## (013)-oriented BeHf6N4 surface (Cmcm, No. 63)
r2SCAN meta-GGA results
work function φ: 3.91 eV

## (103)-oriented DyIr2Si2 surface (I4/mmm, No. 139)
r2SCAN meta-GGA results
work function φ: 4.36 eV

## (010)-oriented FeGaAl surface (Pmmm, No. 47)
r2SCAN meta-GGA results
work function φ: 4.76 eV

## LaIrIn2 (Cmcm), (170) surface
r2SCAN meta-GGA results
work function φ: 3.43 eV

## TaFeSi (Pnma), (112) surface
r2SCAN meta-GGA results
work function φ: 4.56 eV

## Hf4TiN4 (I4/m), (310) surface
r2SCAN meta-GGA results
work function φ: 2.69 eV

## Ta2SeS2 (P21/m), (10-1) surface
r2SCAN meta-GGA results
work function φ: 4.53 eV

## (0001)-oriented Zr5Pb3Si surface (P63/mcm, No. 193)
r2SCAN meta-GGA results
work function φ: 3.48 eV

## Cr2B (I4/mcm), (211) surface, no spin
r2SCAN meta-GGA results
work function φ: 4.91 eV
experimental value: Cr2B (phase not stated): work function = 2.58 eV (298 K)

## (100)-oriented Mn2Ga3 surface (P4/m, No. 83)
r2SCAN meta-GGA results
work function φ: 4.65 eV

## (121)-oriented Ti5Rh6Ge surface (P2/m, No. 10)
r2SCAN meta-GGA results
work function φ: 4.32 eV

## HfTa2C3 (Immm), (103) surface
r2SCAN+rVV10 results
work function φ: 3.42 eV

## (130)-oriented V3GaO surface (Cmcm, No. 63)
r2SCAN meta-GGA results
work function φ: 3.99 eV

## (11-22)-oriented Zr6N surface (P-3m1, No. 164)
r2SCAN meta-GGA results
work function φ: 3.12 eV

## ScHf4TaGe4 (P4/m), (100) surface
r2SCAN meta-GGA results
work function φ: 3.48 eV

## (110)-oriented Ta2VO6 surface (P42/mnm, No. 136)
r2SCAN meta-GGA results
work function φ: 4.25 eV